{"formula": "S-on-O substitution near the interface between an amorphous HfO2 overlayer and a WS2 monolayer", "case": "interface 1, depth 6.0 Å into a-HfO2, 3 hafnium neighbors", "xc": "r2SCAN+rVV10", "remark": "one site in one model; shallow levels aren't counted", "stable charge with the Fermi level at the VBM of monolayer WS2 [e]": 2, "stable charge with the Fermi level at the CBM of monolayer WS2 [e]": 0.00}